DFT results

Within RPBE, La2Pd2ZnSn in Pc ((100) in-plane biaxial strain of +2.4%) is found to have a theoretical band gap of 0.00 eV.